Relaxed structures from a DFT study of Ga on P's site at the In core of the 90° Shockley partial in InP (F-43m)

They can include metastable forms and reference structures, such as a clean host or a free molecule. Learned potentials proposed many of the starting structures, and made any amorphous part.

The defect in the dipole's cell (GaIn288P287, charge +2), relaxed in r2SCAN:
576
Lattice="20.4103 -20.5032 0.021 22.9027 20.5032 -0.0398 0 0 16.707" pbc="T T T"
In 25.912 -13.214 0.009
P 11.421 -10.697 0.011
P 18.676 -10.679 0.006
P 25.882 -10.665 0.004
In 21.089 -9.825 0.006
In 28.276 -9.805 0.007
P 21.13 -7.265 0.012
P 28.299 -7.255 0.01
In 8.954 -6.418 0.008
In 16.317 -6.39 0.012
In 23.538 -6.401 0.009
In 30.697 -6.414 0.029
P 30.777 -3.852 0.012
P 37.699 -3.918 -0.004
P 16.443 -3.825 0.033
P 23.678 -3.84 0.008
In 18.896 -2.983 0.02
In 26.084 -2.958 -0.001
In 21.684 0.435 0.011
P 36.893 2.932 -0.015
P 22.045 2.98 0.007
P 15.024 3.121 0.01
In 17.399 3.92 0.016
In 24.469 3.854 -0.004
P 31.883 6.341 0.033
P 24.589 6.41 -0.002
P 17.447 6.46 0.016
In 27.012 7.249 -0.001
In 34.31 7.225 -0.017
In 12.671 7.309 -0.011
In 19.841 7.292 0.003
P 12.653 9.838 -0.007
P 19.844 9.841 0.007
P 27.048 9.811 -0.01
In 15.052 10.658 0.041
In 22.24 10.694 -0.011
In 29.47 10.655 0.001
P 29.439 13.223 -0.027
P 22.185 13.252 -0.021
In 17.398 14.04 -0.003
In 24.589 14.096 -0.032
P 19.249 -0.438 0.056
In 31.865 3.764 0.109
P 15.009 13.201 0.093
In 14.504 0.617 0.181
In 33.182 -3.077 0.289
P 33.937 -0.609 0.896
In 12.005 0.67 1.42
P 36.012 -0.624 1.732
In 12.662 -6.328 2.048
P 12.705 -3.752 2.019
P 30.035 -0.496 2.009
In 25.347 0.44 2.001
In 40.884 0.447 2.015
P 11.464 3.133 1.989
P 20.851 16.649 2.048
In 23.238 17.51 2.034
P 22.895 20.062 2.008
P 17.651 -17.51 2.076
In 20.061 -16.651 2.078
P 19.927 -14.099 2.084
P 27.113 -14.085 2.082
In 15.034 -13.278 2.091
In 22.33 -13.244 2.085
P 15.037 -10.699 2.091
P 22.29 -10.689 2.089
P 29.452 -10.655 2.094
In 31.861 -9.867 2.099
In 10.212 -9.812 2.103
In 17.459 -9.827 2.095
In 24.686 -9.823 2.092
P 17.505 -7.258 2.107
P 24.717 -7.27 2.093
P 31.843 -7.336 2.099
P 10.227 -7.231 2.089
In 19.933 -6.407 2.101
In 27.112 -6.413 2.093
P 5.209 -3.851 2.078
P 27.215 -3.858 2.083
P 20.074 -3.846 2.112
In 36.515 -3.135 2.099
In 7.632 -2.99 2.104
In 22.501 -2.975 2.093
In 29.612 -3.035 2.097
In 15.208 -2.923 2.097
P 22.897 -0.432 2.074
In 4.823 0.423 2.091
P 4.445 2.968 2.058
P 18.474 2.973 2.112
P 25.69 2.983 2.069
In 35.551 3.707 2.072
In 20.876 3.844 2.101
In 28.15 3.809 2.073
In 6.814 3.87 2.067
In 13.822 4.022 2.051
P 35.513 6.302 2.061
P 20.993 6.402 2.094
P 28.233 6.374 2.08
P 13.858 6.541 2.089
In 30.671 7.21 2.125
In 9.073 7.315 2.067
In 16.27 7.303 2.104
In 23.395 7.268 2.088
P 16.256 9.841 2.123
P 23.428 9.828 2.081
P 30.699 9.789 2.088
In 18.65 10.681 2.097
In 25.839 10.676 2.075
P 18.593 13.231 2.094
P 25.801 13.239 2.06
In 20.981 14.093 2.072
In 28.216 14.086 2.062
In 34.226 -6.52 2.228
P 7.278 -0.428 2.156
P 15.664 -0.394 2.241
In 18.101 0.424 2.172
P 33.036 2.876 2.247
P 34.164 -3.985 2.413
In 32.344 0.413 2.645
Ga 11.447 -0.389 3.749
P 39.588 -0.434 4.03
In 28.807 0.423 4.041
In 37.099 0.426 3.979
In 11.423 -2.929 4.143
P 3.589 -0.464 4.127
P 26.416 -0.441 4.138
In 1.176 0.433 4.125
In 8.725 0.513 4.119
P 8.005 3.007 4.135
P 36.866 2.967 4.14
In 39.306 3.835 4.117
In 10.338 3.965 4.112
P 10.286 6.5 4.143
P 29.456 13.232 4.146
In 24.579 14.082 4.148
P 24.447 16.64 4.126
In 19.647 17.53 4.124
P 21.263 -17.522 4.164
In 23.659 -16.663 4.164
P 16.286 -14.11 4.172
P 23.525 -14.112 4.171
In 18.704 -13.249 4.17
In 25.913 -13.247 4.171
P 11.42 -10.709 4.187
P 18.677 -10.689 4.176
P 25.86 -10.7 4.178
In 13.831 -9.792 4.172
In 21.09 -9.833 4.177
In 28.247 -9.847 4.181
P 21.132 -7.275 4.182
P 28.243 -7.312 4.184
P 13.854 -7.209 4.161
In 30.656 -6.576 4.194
In 8.972 -6.381 4.177
In 16.296 -6.369 4.191
In 23.538 -6.408 4.18
P 30.634 -4.058 4.17
P 23.671 -3.852 4.177
P 37.71 -3.892 4.2
P 8.947 -3.817 4.167
P 16.397 -3.801 4.205
In 3.947 -3.014 4.161
In 18.866 -2.975 4.194
In 26.075 -2.987 4.17
In 21.724 0.429 4.186
In 14.276 0.532 4.24
P 29.347 2.938 4.184
P 14.882 3.044 4.151
P 22.062 2.975 4.178
In 24.484 3.841 4.161
In 17.299 3.85 4.186
P 31.877 6.333 4.239
P 17.405 6.408 4.194
P 24.597 6.401 4.168
In 27.017 7.248 4.165
In 34.31 7.21 4.156
In 12.673 7.338 4.18
In 19.806 7.257 4.181
P 19.83 9.812 4.181
P 27.053 9.812 4.16
P 12.647 9.868 4.184
In 15.061 10.643 4.219
In 22.226 10.675 4.171
In 29.474 10.663 4.168
P 22.177 13.234 4.159
In 17.401 14.058 4.188
P 19.277 -0.437 4.251
In 31.846 3.757 4.33
P 15.03 13.178 4.269
In 32.92 -3.114 4.492
P 32.24 -0.629 5.129
P 30.161 -0.628 5.952
P 36.13 -0.497 6.125
P 7.248 -0.422 6.085
In 40.832 0.434 6.124
In 11.459 0.661 6.11
P 22.867 20.066 6.148
P 17.624 -17.518 6.248
In 20.041 -16.661 6.247
P 5.206 -3.858 6.247
In 29.574 -3.12 6.244
In 7.62 -2.975 6.218
In 4.814 0.423 6.166
P 4.45 2.97 6.221
In 28.115 3.839 6.246
In 6.82 3.871 6.209
P 35.563 6.39 6.247
In 9.077 7.314 6.226
In 25.841 10.668 6.25
P 25.801 13.232 6.236
In 20.979 14.098 6.244
In 28.217 14.08 6.23
P 20.842 16.656 6.216
In 23.23 17.515 6.209
P 19.914 -14.105 6.26
P 27.116 -14.084 6.256
In 22.32 -13.251 6.257
In 15.077 -13.232 6.263
P 15.053 -10.666 6.259
P 22.281 -10.695 6.267
P 29.454 -10.653 6.268
In 10.214 -9.817 6.277
In 17.476 -9.817 6.264
In 24.678 -9.832 6.264
In 31.857 -9.846 6.298
P 17.519 -7.256 6.263
P 24.703 -7.28 6.271
P 31.844 -7.312 6.306
P 10.222 -7.236 6.264
In 19.943 -6.407 6.269
In 27.101 -6.441 6.276
In 12.656 -6.34 6.269
P 20.082 -3.85 6.268
P 27.18 -3.891 6.27
P 12.695 -3.762 6.252
In 22.507 -2.982 6.266
In 36.51 -3.042 6.272
In 15.182 -2.908 6.296
P 22.898 -0.44 6.271
In 18 0.434 6.3
In 25.316 0.453 6.253
P 18.46 2.972 6.268
P 25.671 2.993 6.26
P 11.463 3.182 6.264
In 20.873 3.836 6.259
In 35.647 3.833 6.271
In 13.867 3.977 6.269
P 20.992 6.397 6.266
P 28.223 6.396 6.262
P 13.854 6.506 6.266
In 30.657 7.235 6.305
In 16.261 7.293 6.286
In 23.397 7.26 6.256
P 16.252 9.833 6.308
P 23.429 9.821 6.257
P 30.694 9.806 6.264
In 18.649 10.668 6.27
P 18.599 13.216 6.267
In 34.238 -6.51 6.373
P 15.493 -0.343 6.368
P 33.224 2.936 6.427
P 34.19 -3.97 6.487
In 33.847 0.462 6.815
P 10.591 -0.473 8.211
In 29.105 0.433 8.194
In 37.371 0.401 8.159
In 8.219 0.452 8.246
P 21.258 -17.524 8.33
In 23.651 -16.661 8.318
P 23.531 -14.105 8.341
In 25.913 -13.214 8.329
P 13.883 -7.242 8.342
In 8.954 -6.412 8.346
P 8.868 -3.845 8.327
P 16.446 -3.83 8.338
In 3.964 -3.006 8.331
In 11.299 -2.975 8.274
In 26.084 -2.957 8.349
P 3.606 -0.451 8.256
P 39.764 -0.452 8.26
P 19.267 -0.44 8.346
P 26.611 -0.43 8.265
In 1.156 0.426 8.278
In 21.697 0.436 8.335
P 36.892 2.931 8.339
P 7.97 3.004 8.311
P 29.384 2.97 8.312
In 39.307 3.847 8.312
In 24.472 3.856 8.345
In 10.29 4.008 8.334
P 10.258 6.527 8.33
In 34.31 7.225 8.341
P 27.049 9.812 8.343
In 22.24 10.693 8.345
P 29.441 13.224 8.326
P 22.185 13.251 8.335
In 24.588 14.095 8.323
P 24.458 16.655 8.3
In 19.647 17.496 8.312
P 16.289 -14.099 8.354
In 18.706 -13.24 8.351
P 11.421 -10.696 8.371
P 18.676 -10.679 8.356
P 25.882 -10.665 8.351
In 13.842 -9.815 8.357
In 21.088 -9.825 8.355
In 28.277 -9.806 8.356
P 21.13 -7.265 8.361
P 28.299 -7.255 8.364
In 16.319 -6.393 8.352
In 23.538 -6.4 8.359
In 30.697 -6.414 8.383
P 30.777 -3.851 8.367
P 37.699 -3.918 8.35
P 23.679 -3.839 8.357
In 18.899 -2.984 8.357
P 22.049 2.981 8.352
P 15.017 3.124 8.357
In 17.395 3.919 8.366
P 31.884 6.342 8.389
P 24.59 6.411 8.35
P 17.447 6.459 8.373
In 12.668 7.312 8.352
In 19.841 7.291 8.358
In 27.013 7.25 8.351
P 12.652 9.841 8.355
P 19.844 9.84 8.362
In 15.052 10.659 8.396
In 29.471 10.657 8.351
P 15.009 13.202 8.448
In 17.398 14.04 8.351
In 31.866 3.765 8.464
In 33.183 -3.077 8.643
In 14.55 0.613 8.581
P 33.936 -0.609 9.252
In 12.074 0.679 9.893
P 36.012 -0.624 10.087
P 12.741 -3.717 10.331
In 25.352 0.443 10.348
In 6.76 3.91 10.349
P 22.9 20.064 10.343
P 17.651 -17.511 10.425
In 20.059 -16.65 10.422
P 19.926 -14.098 10.434
P 27.094 -14.058 10.426
In 15.037 -13.279 10.445
In 22.327 -13.241 10.427
P 15.041 -10.7 10.446
P 22.288 -10.686 10.439
In 17.463 -9.826 10.446
In 24.684 -9.822 10.438
P 24.715 -7.268 10.445
P 10.235 -7.204 10.438
In 27.109 -6.409 10.443
In 12.671 -6.314 10.402
P 5.213 -3.852 10.435
P 27.212 -3.854 10.436
In 7.645 -3.024 10.445
In 15.273 -2.954 10.43
In 22.505 -2.971 10.441
P 7.153 -0.47 10.366
P 30.032 -0.493 10.363
P 22.901 -0.428 10.413
In 4.691 0.423 10.373
In 40.886 0.446 10.363
P 4.411 2.975 10.404
P 25.695 2.987 10.42
P 11.469 3.111 10.373
In 35.552 3.707 10.427
In 28.154 3.815 10.426
In 13.839 4.005 10.413
P 35.515 6.302 10.417
P 21.002 6.41 10.448
P 28.238 6.382 10.433
In 9.063 7.322 10.415
In 23.404 7.274 10.442
P 23.434 9.833 10.436
P 30.705 9.803 10.441
In 25.845 10.68 10.43
P 18.591 13.228 10.448
P 25.805 13.242 10.416
In 20.979 14.092 10.426
In 28.221 14.086 10.415
P 20.848 16.648 10.403
In 23.235 17.511 10.387
P 29.447 -10.65 10.451
In 31.857 -9.865 10.455
In 10.217 -9.795 10.459
P 17.508 -7.256 10.453
P 31.841 -7.335 10.456
In 19.936 -6.406 10.45
P 20.076 -3.842 10.454
In 36.515 -3.135 10.453
In 29.61 -3.032 10.45
P 15.842 -0.449 10.515
In 18.235 0.432 10.493
P 18.498 2.985 10.457
In 20.898 3.854 10.451
P 13.855 6.524 10.451
In 30.675 7.22 10.48
In 16.267 7.298 10.46
P 16.253 9.836 10.478
In 18.647 10.678 10.452
In 34.225 -6.52 10.583
P 33.036 2.877 10.602
P 34.164 -3.985 10.768
In 32.341 0.414 11
P 12.127 -0.372 12.299
In 37.105 0.426 12.333
P 39.596 -0.433 12.385
In 28.803 0.426 12.396
P 21.246 -17.524 12.516
In 23.632 -16.651 12.514
P 16.29 -14.112 12.525
P 23.51 -14.104 12.524
In 18.707 -13.247 12.523
In 25.893 -13.235 12.521
P 11.424 -10.7 12.54
P 18.679 -10.686 12.531
P 25.853 -10.691 12.531
In 13.836 -9.789 12.525
In 21.092 -9.831 12.53
In 28.239 -9.837 12.533
P 21.131 -7.271 12.536
P 28.239 -7.305 12.537
P 13.862 -7.201 12.512
In 30.653 -6.573 12.548
In 16.311 -6.378 12.545
In 23.537 -6.405 12.534
In 9.028 -6.307 12.529
P 30.632 -4.055 12.524
P 23.667 -3.847 12.532
P 9.054 -3.687 12.513
In 3.946 -3.018 12.515
In 18.892 -2.973 12.547
In 26.072 -2.983 12.524
In 11.597 -2.909 12.478
P 3.566 -0.464 12.475
P 26.409 -0.435 12.494
In 1.149 0.43 12.477
In 21.765 0.434 12.542
In 7.838 0.664 12.463
P 29.347 2.942 12.539
P 14.912 2.996 12.497
P 22.079 2.983 12.531
P 36.87 2.966 12.493
P 7.943 3.144 12.488
In 17.322 3.844 12.536
In 39.31 3.833 12.47
In 24.498 3.852 12.515
In 10.357 3.96 12.461
P 17.409 6.401 12.547
P 24.612 6.413 12.522
P 10.261 6.49 12.498
In 34.312 7.216 12.51
In 12.66 7.324 12.535
In 19.809 7.256 12.535
In 27.032 7.267 12.519
P 19.83 9.811 12.535
P 27.076 9.836 12.514
P 12.64 9.855 12.538
In 22.227 10.676 12.524
In 29.499 10.702 12.522
P 22.177 13.234 12.513
P 29.502 13.287 12.5
In 17.397 14.055 12.542
In 24.579 14.082 12.502
P 24.446 16.641 12.48
In 19.645 17.529 12.478
P 37.709 -3.894 12.554
P 16.424 -3.81 12.56
P 19.328 -0.437 12.608
In 14.65 0.433 12.569
P 31.879 6.339 12.592
In 15.055 10.635 12.573
P 15.027 13.171 12.623
In 31.847 3.761 12.684
In 32.919 -3.113 12.846
P 32.238 -0.628 13.483
P 30.158 -0.627 14.305
In 11.38 0.679 14.422
P 36.132 -0.498 14.478
In 40.837 0.433 14.484
P 22.875 20.068 14.52
P 17.624 -17.519 14.605
In 20.039 -16.66 14.609
P 19.914 -14.105 14.617
P 27.094 -14.053 14.617
In 15.08 -13.234 14.614
In 22.318 -13.249 14.621
P 15.057 -10.667 14.609
P 22.279 -10.693 14.624
P 29.448 -10.643 14.617
In 10.219 -9.802 14.627
In 17.479 -9.815 14.621
In 24.676 -9.832 14.624
In 31.854 -9.844 14.649
P 17.52 -7.252 14.627
P 24.701 -7.279 14.627
P 10.232 -7.211 14.621
In 19.945 -6.404 14.627
In 27.098 -6.438 14.631
In 12.671 -6.332 14.621
P 5.219 -3.854 14.597
P 27.177 -3.888 14.624
P 20.082 -3.845 14.634
P 12.736 -3.735 14.631
In 29.571 -3.119 14.598
In 7.649 -3.012 14.58
In 22.509 -2.978 14.626
In 36.51 -3.043 14.626
P 7.127 -0.459 14.569
P 22.896 -0.435 14.648
In 4.681 0.428 14.574
In 25.315 0.456 14.616
P 4.411 2.979 14.579
P 18.479 2.98 14.626
P 25.673 2.997 14.617
P 11.466 3.163 14.593
In 20.89 3.842 14.614
In 28.117 3.844 14.601
In 35.65 3.833 14.623
In 6.759 3.915 14.624
In 13.901 3.939 14.615
P 20.999 6.402 14.62
P 28.227 6.403 14.616
P 35.566 6.391 14.598
P 13.847 6.473 14.61
In 9.063 7.328 14.58
In 16.254 7.282 14.637
In 23.404 7.265 14.608
P 23.435 9.826 14.609
P 30.7 9.819 14.617
In 18.644 10.663 14.623
In 25.847 10.673 14.602
P 18.596 13.211 14.619
P 25.807 13.237 14.588
In 20.976 14.096 14.597
In 28.223 14.083 14.584
P 20.84 16.655 14.569
In 23.228 17.516 14.564
P 31.842 -7.311 14.658
In 34.237 -6.511 14.725
In 15.242 -2.926 14.669
In 18.089 0.438 14.676
In 30.661 7.245 14.657
P 16.247 9.823 14.659
P 34.19 -3.97 14.839
P 15.614 -0.375 14.771
P 33.226 2.937 14.78
In 33.848 0.463 15.166
P 10.522 -0.519 16.412
In 29.105 0.432 16.549
In 37.372 0.402 16.513
P 39.765 -0.452 16.617
P 26.611 -0.431 16.625
P 24.461 16.657 16.649
P 21.257 -17.525 16.692
In 23.65 -16.661 16.707
P 16.29 -14.099 16.708
P 23.531 -14.106 16.704
In 18.707 -13.24 16.709
In 13.843 -9.818 16.703
P 13.884 -7.245 16.691
P 8.87 -3.852 16.699
In 3.968 -3.004 16.691
In 11.309 -3.002 16.664
P 3.614 -0.447 16.701
In 1.16 0.426 16.664
In 8.197 0.467 16.693
P 7.966 3.014 16.665
P 29.383 2.969 16.666
In 39.308 3.847 16.668
In 10.286 4.02 16.682
P 10.256 6.535 16.665
In 19.647 17.496 16.667
